Simulation summary

crystal & space group & functional & remark & enthalpy of mixing ΔH_mix from the C2 end members Pb3Si3N8 and Hf3Si3N8 [meV/atom] \\
\hline
HfN8Pb2Si3 & C2 & DFT (PBE) & doubtful: it includes the strain energy of another functional's geometry & -29.46 \\